* Ir(hfac)(CO)2 adsorbed on Ir(111) precovered with 5.0 O per nm², 1.61 nm² cell, hfac: hexafluoroacetylacetonate: RPBE//rev-vdW-DF2 (remark: the same calculation in rev-vdW-DF2 missed its lab check on clean surfaces) Ead (negative = bound) -0.18 eV, ΔΔE_ads vs. clean surface (positive = weaker binding) -0.11 eV